clean W(110) surface, surface W atom (bonded to 10 W, and to Si of the adsorbate; 0.1 Å above the adsorbate-free surface's top heavy atom; one of 3 alike) beside reacted SiCl2 (split into ClSi (on W) and Cl (on W)), surface concentration Γ = 0.88 nm⁻² by RPBE ΔSCF on r2SCAN+rVV10 geometries (remark: its lab check passed, but had no case like this; other products may be lower) => core-level W 4f7/2 binding energy (from the Fermi level, calibrated to one measured line) 31.24 eV, core-level W 4f7/2 binding-energy shift (relative to the substrate's own line) -0.15 eV